Computed values

Crystal  System  Method  Remark  q for E$_{VBM}$ ≤ E$_{F}$ ≤ E$_{CBM}$ in a-InGa$_{3}$Zn$_{2}$O$_{8}$ [e]
near-interface Si_Al in an a-Al$_{2}$O$_{3}$/a-InGa$_{3}$Zn$_{2}$O$_{8}$ stack  0.3 Å into the amorphous Al2O3 from interface 2, at a site bonded to 4 O  r2SCAN meta-GGA  one site in one model; shallow levels aren't counted  1